Computed values

low-density a-InGaZnO4 (ρ = 5.24 g/cm³), O atom (neighbours Ga at 1.82 Å (which has 4 O), Ga at 1.91 Å (4 O), Ga at 1.92 Å (4 O); 1.84 Å from the defect) at an O vacancy (charge +2; the missing O was bonded to 1 In and 2 Ga; nearest metals Ga at 1.9 Å, Ga at 2.2 Å, In at 2.7 Å, Ga at 3.2 Å and Zn at 3.5 Å)
functional: r²SCAN
remark: such values missed their lab check; a learned potential made the glass
quadrupole coupling C_Q of ¹⁷O: 6.30 MHz
field-gradient asymmetry η: 0.13

α-cristobalite SiO2 cut along the (101) plane and hydroxylated to 4.9 Q³ Si–OH groups per nm², etch step (*O)2ZrF2 + HCl(g) → (*O)ZrClF2···*OH (HCl adding across the Zr-O back bond; once the site has reacted with 1 HF; Zr in place of the reacting Si atom; the site also has a dative bond to *OH), 1.63 nm² slab model
functional: r²SCAN+rVV10
Zr-Cl distance at the transition state (a bond that the reaction forms): 2.78 Å
O-H distance at the transition state (a bond that the reaction forms): 1.38 Å
Cl-H distance at the transition state (a bond that the reaction breaks): 1.44 Å
lower bound on the transition state's imaginary frequency: 374 cm-1